Simulation summary

r2SCAN with HSE06 band edges run on Ca3 S2 Se1 (space group P-3m1), vacancy on the selenium sublattice (remark: further charges may be stable) finished: ZPL energy for electron capture by the +2 charge state = 1.59 eV, E_rel (e⁻ capture at q = +2) = 0.53 eV, mean phonon energy ħω for electron capture at q = +2 = 26 meV, lower limit of the Huang-Rhys parameter for electron capture at q = +2 = 20.6, configuration-coordinate crossing-point barrier for electron capture by the +2 charge state = 0.52 eV, luminescence peak if a centre of charge +2 captures an electron radiatively = 1.06 eV